Relaxed structures from a DFT study of Ti on Al's site at the threading edge (a-type) dislocation in AlN (P63mc)

They can include metastable forms and reference structures, such as a clean host or a free molecule. Learned potentials proposed many of the starting structures, and made any amorphous part.

The defect in the dipole's cell (Al339N340Ti, charge -2, net moment 1 μB), relaxed in r2SCAN:
680
Lattice="26.4386 0 -0.0002 1.6211 26.9622 -0.0001 0 0 9.9566" pbc="T T T"
Al 24.042 21.781 0.012
Al 19.956 22.036 0.015
N 8.993 9.053 1.823
N 22.216 16.22 1.845
N 25.102 16.392 1.844
N 23.564 19.02 1.818
N 20.919 19.089 1.774
N 20.076 21.927 1.815
N 22.174 0.141 1.894
N 18.902 0.184 1.896
N 25.481 0.249 1.894
N 2.368 0.418 1.893
N 15.575 0.374 1.895
N 5.686 0.591 1.895
N 12.258 0.569 1.896
N 8.973 0.665 1.897
N 20.56 2.812 1.893
N 23.793 2.82 1.893
N 0.629 2.925 1.895
N 17.313 2.898 1.896
N 3.946 3.094 1.896
N 14.008 3.08 1.898
N 7.306 3.301 1.9
N 10.655 3.298 1.9
N 19.004 5.514 1.893
N 22.181 5.471 1.891
N 25.368 5.51 1.892
N 2.155 5.633 1.897
N 15.799 5.637 1.899
N 5.451 5.85 1.906
N 12.513 5.858 1.907
N 8.985 6.244 1.933
N 20.662 8.183 1.883
N 23.725 8.173 1.882
N 17.621 8.284 1.884
N 26.779 8.261 1.883
N 3.342 8.445 1.88
N 14.636 8.468 1.882
N 6.221 8.733 1.858
N 11.766 8.749 1.859
N 22.201 10.876 1.872
N 25.187 10.924 1.873
N 19.221 10.956 1.875
N 1.697 11.102 1.875
N 16.285 11.145 1.878
N 4.601 11.352 1.872
N 13.383 11.377 1.874
N 7.495 11.606 1.86
N 10.489 11.614 1.86
N 20.731 13.611 1.862
N 23.685 13.58 1.858
N 17.821 13.825 1.872
N 26.607 13.758 1.866
N 3.074 14.004 1.873
N 14.911 14.043 1.876
N 5.999 14.219 1.871
N 11.984 14.236 1.872
N 8.992 14.298 1.87
N 19.342 16.488 1.858
N 1.551 16.662 1.867
N 16.435 16.717 1.873
N 4.489 16.862 1.873
N 13.492 16.89 1.876
N 7.482 16.969 1.875
N 10.498 16.977 1.876
N 26.38 19.308 1.851
N 18.048 19.375 1.87
N 2.894 19.497 1.87
N 15.074 19.541 1.875
N 5.922 19.618 1.877
N 12.044 19.641 1.879
N 8.983 19.668 1.88
N 24.186 21.837 1.88
N 27.435 22.042 1.866
N 16.886 22.122 1.876
N 4.205 22.206 1.88
N 7.386 22.304 1.885
N 10.55 22.326 1.886
N 13.71 22.264 1.884
N 22.146 24.401 1.899
N 25.534 24.535 1.896
N 18.746 24.636 1.888
N 2.428 24.716 1.888
N 15.443 24.828 1.889
N 5.715 24.877 1.889
N 8.963 24.966 1.891
N 12.193 24.95 1.891
Al 22.224 17.983 2.442
Al 25.855 21.058 2.438
Al 22.173 1.942 2.472
Al 18.925 1.986 2.473
Al 25.447 2.038 2.474
Al 2.317 2.204 2.474
Al 15.629 2.164 2.474
Al 5.653 2.389 2.475
Al 12.302 2.369 2.475
Al 8.98 2.475 2.475
Al 20.583 4.607 2.476
Al 23.779 4.614 2.476
Al 0.565 4.713 2.478
Al 17.378 4.694 2.477
Al 3.839 4.878 2.481
Al 14.119 4.868 2.481
Al 7.2 5.088 2.501
Al 10.765 5.087 2.5
Al 19.11 7.31 2.48
Al 22.19 7.266 2.478
Al 25.278 7.305 2.48
Al 1.909 7.423 2.483
Al 16.059 7.431 2.483
Al 4.911 7.614 2.486
Al 13.072 7.623 2.486
Al 7.741 7.919 2.492
Al 10.251 7.928 2.494
Al 20.69 9.977 2.477
Al 23.706 9.967 2.477
Al 17.699 10.083 2.479
Al 26.711 10.057 2.478
Al 3.229 10.244 2.478
Al 14.757 10.271 2.479
Al 6.131 10.51 2.476
Al 11.858 10.525 2.477
Al 8.994 10.751 2.475
Al 19.226 12.749 2.474
Al 22.201 12.662 2.471
Al 25.188 12.712 2.472
Al 1.686 12.901 2.473
Al 16.306 12.95 2.475
Al 4.596 13.143 2.475
Al 13.394 13.169 2.477
Al 7.512 13.358 2.479
Al 10.476 13.366 2.48
Al 20.718 15.392 2.466
Al 23.7 15.356 2.462
Al 17.833 15.63 2.471
Al 26.608 15.555 2.466
Al 3.07 15.802 2.472
Al 14.921 15.842 2.475
Al 6.008 15.996 2.477
Al 11.977 16.013 2.479
Al 8.992 16.07 2.479
Al 25.028 18.189 2.45
Al 19.44 18.299 2.465
Al 1.46 18.463 2.466
Al 16.523 18.519 2.472
Al 4.432 18.65 2.472
Al 13.539 18.679 2.475
Al 7.462 18.751 2.475
Al 10.509 18.76 2.476
Al 18.463 21.14 2.466
Al 2.638 21.273 2.457
Al 15.268 21.325 2.466
Al 5.816 21.401 2.467
Al 12.117 21.427 2.47
Al 8.972 21.454 2.471
Al 20.39 23.643 2.466
Al 23.893 23.56 2.467
Al 27.243 23.807 2.459
Al 17.055 23.9 2.463
Al 4.103 23.986 2.465
Al 7.354 24.092 2.469
Al 10.574 24.115 2.47
Al 13.795 24.051 2.468
Al 22.153 26.222 2.468
Al 25.468 26.315 2.47
Al 18.823 26.415 2.471
Al 2.358 26.497 2.469
Al 15.504 26.617 2.469
Al 5.677 26.666 2.47
Al 12.221 26.747 2.471
Al 8.962 26.763 2.471
Ti 22.132 20.681 2.6
N 7.709 7.832 4.345
N 10.282 7.836 4.346
N 8.995 10.721 4.332
N 23.708 15.324 4.335
N 20.712 15.366 4.342
N 22.229 17.974 4.316
N 25.103 18.109 4.318
N 21.275 20.781 4.287
N 18.922 2.013 4.384
N 22.176 1.966 4.384
N 25.45 2.064 4.383
N 2.322 2.239 4.384
N 15.623 2.197 4.385
N 5.66 2.42 4.389
N 12.294 2.401 4.39
N 8.979 2.501 4.39
N 20.585 4.621 4.38
N 23.781 4.629 4.38
N 0.563 4.731 4.381
N 17.38 4.71 4.383
N 3.837 4.902 4.386
N 14.12 4.89 4.388
N 7.218 5.123 4.394
N 10.746 5.121 4.395
N 19.114 7.306 4.372
N 22.191 7.266 4.372
N 25.275 7.303 4.372
N 1.897 7.415 4.37
N 16.073 7.42 4.372
N 4.881 7.589 4.364
N 13.103 7.597 4.366
N 20.687 9.963 4.365
N 23.709 9.954 4.365
N 26.718 10.039 4.365
N 17.693 10.064 4.368
N 3.238 10.221 4.366
N 14.751 10.247 4.369
N 6.137 10.48 4.357
N 11.854 10.494 4.358
N 22.2 12.64 4.355
N 19.214 12.725 4.36
N 25.2 12.687 4.356
N 1.708 12.87 4.362
N 16.289 12.921 4.366
N 4.615 13.117 4.363
N 13.378 13.143 4.365
N 7.522 13.336 4.354
N 10.468 13.343 4.355
N 26.638 15.51 4.351
N 17.813 15.594 4.361
N 3.093 15.774 4.361
N 14.904 15.816 4.366
N 6.022 15.978 4.362
N 11.967 15.995 4.364
N 8.993 16.055 4.363
N 19.399 18.243 4.354
N 1.498 18.435 4.355
N 16.5 18.494 4.363
N 4.451 18.636 4.365
N 7.468 18.745 4.368
N 13.527 18.665 4.369
N 10.506 18.753 4.369
N 26.028 21.073 4.353
N 18.344 21.156 4.367
N 2.685 21.283 4.373
N 15.235 21.33 4.374
N 5.83 21.41 4.374
N 12.108 21.432 4.375
N 8.974 21.46 4.375
N 23.879 23.561 4.394
N 20.361 23.733 4.377
N 17.034 23.94 4.379
N 27.264 23.854 4.379
N 4.115 24.016 4.379
N 7.36 24.113 4.379
N 10.572 24.133 4.38
N 13.785 24.074 4.38
N 22.155 26.252 4.388
N 25.468 26.337 4.387
N 2.368 26.538 4.381
N 18.811 26.462 4.382
N 5.685 26.699 4.383
N 15.493 26.654 4.383
N 8.964 26.788 4.384
N 12.215 26.773 4.384
Al 5.437 5.857 4.941
Al 12.53 5.863 4.941
Al 8.989 6.298 4.862
Al 8.993 8.995 4.945
Al 22.225 16.256 4.933
Al 25.107 16.381 4.95
Al 23.615 19.086 4.883
Al 26.365 19.295 4.939
Al 24.206 21.633 4.898
Al 22.138 24.382 4.946
Al 22.172 0.144 4.956
Al 18.902 0.19 4.954
Al 25.472 0.258 4.958
Al 2.365 0.444 4.96
Al 15.579 0.392 4.959
Al 5.686 0.613 4.96
Al 12.261 0.588 4.959
Al 8.974 0.681 4.959
Al 20.561 2.82 4.96
Al 23.792 2.831 4.96
Al 0.624 2.942 4.96
Al 17.316 2.912 4.959
Al 3.942 3.118 4.959
Al 14.013 3.1 4.959
Al 7.306 3.325 4.953
Al 10.657 3.32 4.953
Al 19.011 5.519 4.961
Al 22.182 5.478 4.961
Al 25.362 5.519 4.96
Al 2.142 5.643 4.957
Al 15.812 5.643 4.957
Al 20.664 8.182 4.964
Al 23.723 8.174 4.964
Al 17.627 8.277 4.966
Al 26.774 8.257 4.965
Al 3.335 8.432 4.966
Al 14.645 8.452 4.966
Al 6.223 8.7 4.958
Al 11.763 8.713 4.959
Al 22.2 10.873 4.964
Al 25.191 10.918 4.964
Al 19.218 10.95 4.965
Al 1.704 11.087 4.965
Al 16.279 11.129 4.966
Al 4.611 11.332 4.964
Al 13.375 11.356 4.965
Al 7.506 11.579 4.964
Al 10.48 11.587 4.964
Al 20.73 13.614 4.96
Al 23.688 13.581 4.958
Al 26.618 13.743 4.96
Al 17.815 13.812 4.963
Al 3.085 13.987 4.961
Al 14.902 14.025 4.965
Al 6.01 14.202 4.965
Al 11.975 14.218 4.967
Al 8.993 14.285 4.965
Al 19.347 16.48 4.959
Al 1.551 16.648 4.954
Al 16.439 16.704 4.961
Al 4.492 16.849 4.964
Al 13.491 16.877 4.967
Al 7.484 16.96 4.966
Al 10.497 16.969 4.967
Al 20.933 19.126 4.987
Al 18.066 19.372 4.95
Al 2.887 19.491 4.961
Al 15.085 19.534 4.966
Al 5.918 19.617 4.966
Al 12.048 19.638 4.967
Al 8.983 19.667 4.967
Al 20.06 21.912 4.998
Al 16.876 22.135 4.963
Al 27.464 22.061 4.959
Al 4.208 22.219 4.962
Al 7.386 22.315 4.964
Al 10.551 22.333 4.964
Al 13.711 22.272 4.963
Al 25.505 24.504 4.952
Al 18.759 24.645 4.96
Al 2.42 24.741 4.958
Al 15.45 24.846 4.96
Al 5.712 24.898 4.961
Al 8.964 24.982 4.961
Al 12.196 24.965 4.961
N 6.221 8.733 6.836
N 11.766 8.749 6.837
N 8.993 9.053 6.801
N 22.201 10.874 6.85
N 7.495 11.606 6.838
N 10.489 11.614 6.838
N 20.731 13.608 6.838
N 23.687 13.572 6.834
N 26.609 13.754 6.846
N 5.999 14.219 6.849
N 8.992 14.298 6.849
N 22.22 16.192 6.791
N 25.104 16.381 6.829
N 19.358 16.505 6.846
N 1.55 16.662 6.845
N 23.581 18.972 6.79
N 26.379 19.307 6.829
N 18.055 19.383 6.837
N 2.895 19.498 6.848
N 19.993 21.982 6.85
N 22.172 0.136 6.873
N 18.901 0.187 6.872
N 25.476 0.239 6.872
N 2.366 0.417 6.872
N 15.569 0.384 6.873
N 5.685 0.591 6.874
N 12.256 0.572 6.875
N 8.972 0.665 6.876
N 20.561 2.812 6.871
N 23.793 2.817 6.871
N 0.627 2.921 6.873
N 17.313 2.9 6.874
N 3.945 3.094 6.875
N 14.006 3.084 6.876
N 7.305 3.301 6.878
N 10.654 3.299 6.879
N 19.005 5.514 6.871
N 22.182 5.471 6.869
N 25.368 5.508 6.87
N 2.155 5.632 6.876
N 15.798 5.638 6.877
N 5.451 5.849 6.884
N 12.512 5.86 6.885
N 8.985 6.244 6.912
N 20.662 8.182 6.861
N 23.725 8.172 6.86
N 17.621 8.284 6.862
N 26.779 8.259 6.861
N 3.342 8.444 6.859
N 14.636 8.469 6.861
N 25.188 10.921 6.85
N 19.221 10.956 6.853
N 1.697 11.1 6.854
N 16.286 11.147 6.858
N 4.601 11.352 6.851
N 13.384 11.378 6.852
N 17.825 13.831 6.853
N 3.074 14.003 6.851
N 14.912 14.044 6.854
N 11.985 14.236 6.851
N 16.44 16.72 6.851
N 4.489 16.862 6.851
N 13.494 16.889 6.854
N 7.483 16.969 6.854
N 10.498 16.977 6.855
N 20.995 19.167 6.875
N 15.076 19.54 6.856
N 5.922 19.619 6.856
N 12.044 19.641 6.859
N 8.983 19.668 6.859
N 24.086 21.765 6.864
N 27.422 22.038 6.868
N 16.856 22.131 6.866
N 4.202 22.205 6.864
N 7.385 22.304 6.865
N 10.547 22.326 6.865
N 13.702 22.266 6.865
N 22.135 24.398 6.872
N 25.515 24.503 6.87
N 2.425 24.713 6.868
N 18.729 24.665 6.87
N 15.438 24.833 6.869
N 5.714 24.877 6.869
N 8.962 24.966 6.87
N 12.191 24.952 6.87
Al 22.173 1.939 7.449
Al 18.926 1.988 7.449
Al 22.201 12.659 7.447
Al 25.189 12.707 7.449
Al 23.699 15.342 7.437
Al 20.722 15.384 7.44
Al 26.613 15.548 7.444
Al 17.842 15.641 7.448
Al 3.07 15.802 7.449
Al 22.228 17.917 7.401
Al 25.049 18.165 7.423
Al 19.467 18.335 7.429
Al 1.463 18.463 7.441
Al 16.535 18.523 7.445
Al 22.646 20.49 7.4
Al 25.85 21.042 7.423
Al 18.443 21.162 7.401
Al 2.636 21.27 7.442
Al 15.256 21.326 7.443
Al 5.815 21.401 7.448
Al 12.113 21.427 7.45
Al 23.855 23.556 7.42
Al 20.359 23.661 7.411
Al 27.236 23.808 7.441
Al 17.053 23.908 7.434
Al 4.101 23.986 7.445
Al 7.354 24.092 7.448
Al 10.573 24.115 7.449
Al 13.793 24.053 7.446
Al 22.149 26.221 7.437
Al 25.46 26.3 7.442
Al 18.817 26.432 7.442
Al 2.356 26.494 7.448
Al 15.502 26.622 7.447
Al 5.676 26.665 7.449
Al 12.22 26.748 7.449
Al 8.961 26.763 7.45
Al 25.444 2.032 7.451
Al 2.316 2.203 7.453
Al 15.627 2.17 7.452
Al 5.653 2.389 7.453
Al 12.301 2.371 7.453
Al 8.979 2.476 7.453
Al 20.584 4.607 7.454
Al 23.779 4.612 7.454
Al 0.564 4.711 7.456
Al 17.378 4.695 7.455
Al 3.839 4.878 7.459
Al 14.118 4.87 7.459
Al 7.199 5.088 7.479
Al 10.764 5.088 7.479
Al 19.11 7.31 7.458
Al 22.19 7.266 7.456
Al 25.278 7.304 7.458
Al 1.909 7.422 7.461
Al 16.059 7.431 7.461
Al 4.911 7.613 7.464
Al 13.072 7.624 7.465
Al 7.741 7.919 7.47
Al 10.252 7.929 7.473
Al 20.69 9.976 7.455
Al 23.707 9.965 7.454
Al 17.699 10.083 7.457
Al 26.712 10.055 7.456
Al 3.229 10.243 7.457
Al 14.758 10.272 7.457
Al 6.131 10.51 7.454
Al 11.858 10.526 7.455
Al 8.994 10.751 7.454
Al 19.226 12.748 7.452
Al 1.688 12.899 7.452
Al 16.308 12.954 7.454
Al 4.596 13.143 7.453
Al 13.395 13.17 7.455
Al 7.512 13.359 7.458
Al 10.476 13.366 7.458
Al 14.925 15.843 7.452
Al 6.008 15.996 7.455
Al 11.978 16.013 7.457
Al 8.992 16.07 7.457
Al 4.432 18.65 7.451
Al 13.541 18.678 7.452
Al 7.462 18.751 7.454
Al 10.509 18.76 7.454
Al 8.971 21.453 7.45
N 25.276 7.303 9.35
N 1.898 7.415 9.348
N 16.072 7.42 9.35
N 4.881 7.589 9.343
N 13.102 7.598 9.344
N 7.709 7.832 9.323
N 10.282 7.836 9.324
N 20.686 9.961 9.344
N 23.71 9.951 9.343
N 26.719 10.038 9.344
N 17.691 10.063 9.346
N 3.237 10.222 9.345
N 14.751 10.248 9.347
N 6.137 10.48 9.335
N 11.854 10.495 9.336
N 8.995 10.721 9.311
N 22.199 12.633 9.333
N 19.208 12.717 9.337
N 25.204 12.681 9.334
N 1.706 12.874 9.34
N 16.29 12.925 9.344
N 4.614 13.118 9.341
N 13.379 13.144 9.343
N 7.522 13.337 9.333
N 10.468 13.344 9.333
N 20.703 15.341 9.32
N 23.71 15.302 9.315
N 26.628 15.522 9.328
N 17.82 15.606 9.336
N 3.087 15.777 9.339
N 14.907 15.818 9.344
N 6.019 15.979 9.34
N 11.968 15.995 9.342
N 8.993 16.056 9.341
N 22.23 17.852 9.26
N 25.049 18.139 9.298
N 19.432 18.274 9.309
N 1.467 18.439 9.331
N 16.523 18.501 9.342
N 4.437 18.638 9.344
N 7.463 18.745 9.347
N 13.534 18.666 9.347
N 10.507 18.754 9.348
N 22.597 20.582 9.337
N 18.418 21.143 9.336
N 25.846 21.053 9.345
N 20.379 23.739 9.345
N 18.921 2.02 9.362
N 22.176 1.971 9.361
N 25.45 2.065 9.36
N 2.321 2.236 9.362
N 15.622 2.2 9.364
N 5.659 2.419 9.368
N 12.294 2.4 9.368
N 8.979 2.5 9.369
N 20.585 4.623 9.358
N 23.781 4.63 9.358
N 0.564 4.731 9.359
N 17.38 4.712 9.361
N 3.837 4.901 9.365
N 14.12 4.891 9.366
N 7.218 5.122 9.372
N 10.746 5.121 9.374
N 19.113 7.306 9.351
N 22.191 7.266 9.35
N 2.635 21.277 9.351
N 15.256 21.326 9.354
N 5.816 21.409 9.354
N 12.113 21.431 9.355
N 8.971 21.46 9.354
N 23.853 23.616 9.353
N 27.239 23.844 9.354
N 17.047 23.934 9.357
N 4.105 24.011 9.357
N 7.357 24.111 9.358
N 10.573 24.131 9.358
N 13.789 24.071 9.358
N 22.148 26.269 9.362
N 25.467 26.345 9.359
N 2.363 26.531 9.36
N 18.814 26.471 9.36
N 5.682 26.696 9.362
N 15.496 26.652 9.362
N 8.964 26.787 9.362
N 12.216 26.772 9.363
Al 8.989 6.298 9.841
Al 18.902 0.204 9.935
Al 22.172 0.153 9.933
Al 25.472 0.261 9.936
Al 2.362 0.44 9.939
Al 15.577 0.397 9.939
Al 5.685 0.611 9.938
Al 12.262 0.586 9.938
Al 8.974 0.68 9.937
Al 20.561 2.824 9.938
Al 23.793 2.833 9.938
Al 0.624 2.942 9.938
Al 17.315 2.915 9.938
Al 3.942 3.117 9.937
Al 14.012 3.101 9.938
Al 7.305 3.325 9.932
Al 10.657 3.32 9.932
Al 19.01 5.52 9.939
Al 22.182 5.478 9.94
Al 25.363 5.519 9.939
Al 2.143 5.643 9.936
Al 15.811 5.644 9.935
Al 5.436 5.857 9.92
Al 12.53 5.864 9.919
Al 20.663 8.18 9.943
Al 23.724 8.172 9.942
Al 17.626 8.277 9.944
Al 26.775 8.257 9.943
Al 3.334 8.433 9.944
Al 14.645 8.453 9.945
Al 6.223 8.7 9.936
Al 11.763 8.713 9.937
Al 8.993 8.995 9.923
Al 19.216 10.946 9.944
Al 22.2 10.868 9.943
Al 25.192 10.915 9.943
Al 1.703 11.089 9.943
Al 16.28 11.131 9.943
Al 4.611 11.333 9.942
Al 13.375 11.357 9.944
Al 7.506 11.58 9.942
Al 10.479 11.587 9.943
Al 20.724 13.597 9.941
Al 23.691 13.565 9.94
Al 26.615 13.749 9.938
Al 17.817 13.816 9.939
Al 3.084 13.989 9.94
Al 14.903 14.026 9.943
Al 6.01 14.203 9.944
Al 11.975 14.219 9.945
Al 8.992 14.285 9.944
Al 22.219 16.188 9.942
Al 25.094 16.385 9.927
Al 19.359 16.486 9.929
Al 1.546 16.65 9.936
Al 16.442 16.705 9.941
Al 4.489 16.85 9.943
Al 13.492 16.876 9.945
Al 7.483 16.961 9.945
Al 10.497 16.969 9.946
Al 21.019 19.05 9.904
Al 23.524 18.968 9.942
Al 26.329 19.289 9.934
Al 18.093 19.358 9.949
Al 2.867 19.488 9.942
Al 15.095 19.53 9.944
Al 5.91 19.615 9.944
Al 12.051 19.637 9.945
Al 8.982 19.667 9.945
Al 27.382 22.043 9.93
Al 16.891 22.132 9.939
Al 4.183 22.213 9.938
Al 7.379 22.313 9.941
Al 10.553 22.332 9.942
Al 13.72 22.269 9.942
Al 22.148 24.423 9.933
Al 25.498 24.522 9.938
Al 2.409 24.73 9.938
Al 18.748 24.672 9.939
Al 15.453 24.843 9.938
Al 5.707 24.893 9.939
Al 8.963 24.98 9.94
Al 12.198 24.962 9.939
